r2SCAN+rVV10//rev-vdW-DF2 run on C2H4(ads) → CH2CH(ads) + H(ads) on Si-terminated TaSi2(10-12) (remark: the same calculation in rev-vdW-DF2 missed its lab check) finished: activation barrier relative to the adsorbed reactant = 0.82 eV, transition-state energy relative to the gas-phase reactant = -0.46 eV
r2SCAN+rVV10 run on polar orthorhombic (Pca21) ZrO2 with Zn on 3.12% of the cation sites and W on 3.12% of the cation sites, cell and ions relaxed to zero stress, single Zr30ZnWO64 SQS cell finished: effective coordination of Zn atoms = 5.4, mean bond length at Zn sites = 2.130 Å, effective coordination of Zr atoms = 6.7, mean bond length at Zr sites = 2.142 Å, effective coordination of W atoms = 6.2, mean bond length at W sites = 1.968 Å
hybrid DFT (HSE06) run on hydrogen interstitial defect in a-Ga-Zn-O, Ga/Zn = 2/1, electron chemical potential at the CBM, ½H2 as the reservoir (remark: a learned potential made the glass; not checked against measurements) finished: site-to-site variation (standard deviation) of ΔHf for the defect with charge +1 = 0.24 eV, site-to-site variation (standard deviation) of ΔHf for the defect with charge -1 = 0.39 eV, RMS deviation of the formation energy from its site average (q = -1, q = -1 limited to hydride configurations) = 0.36 eV
rev-vdW-DF2 run on α-cristobalite SiO2(101) with 4.9 single silanols per nm², band of the antisymmetric C-H stretch of CH3 bonded to C (the higher in wavenumber of 2 such; 2 modes per cell) at the reacting site after the step O-H* + Hf(MeCp)2Me(OMe) → O-Hf(MeCp)2(OMe)* + CH4, 1.6 nm² cell (remark: such values missed their lab check in r2SCAN+rVV10; the product may have lower forms) finished: intensity-weighted band centre (harmonic) = 3051 cm^-1